Calculated properties

LaRb2Te4U in P2/m; r2SCAN+rVV10; ΔH_f: -1.5 eV atom⁻¹